Simulation summary

[r2SCAN meta-GGA] B2CaIr2Rh in Cmmm: bulk modulus = 231 GPa
[r2SCAN meta-GGA] Ni9PdV2 in P4/mmm: bulk modulus = 224 GPa